Calculated properties

formula  symmetry  system  method  remark  result
CsHBr2  I4/mcm  shear strain of +0.75% between the [110] and [001] directions  r2SCAN  -  strain energy 0.029 meV atom⁻¹; tangential stress 0.037 GPa
intermetallic Pt3AgCu4  Pmm2  uniaxial strain ε = -3% along [010]  HSE06  doubtful  strain energy 3.081 meV atom⁻¹
rutile MgF2  P42/mnm  -1% biaxial strain in the (001) plane  CHGNet 0.3.0 (machine-learned potential)  -  strain energy 1.070 meV atom⁻¹; mean in-plane normal stress in the tension-positive convention -1.581 GPa
Cs2PtI6  Fm-3m  +1.5% biaxial strain in the (111) plane  r2SCAN  -  strain energy 1.151 meV atom⁻¹; mean in-plane normal stress in the tension-positive convention 0.297 GPa